Computed values

compound & system & method & remark & kinetic energy of the transmitted Ne [eV] & share of its energy that the transmitted Ne keeps [%] & exit angle of the transmitted Ne (from the normal) [degrees] & scattering angle of the transmitted Ne (from its incident direction) [degrees] \\
\hline
1L-MoS₂ & one impact of a neutral 25 eV Ne atom, normal incidence, impact line 1.44 Å from one top S atom and 1.89 Å from another top S atom, slab at 0 K & r²SCAN molecular dynamics & not checked against measurements; one trajectory, not a mean & 2.87 & 11.5 & 2 & 2 \\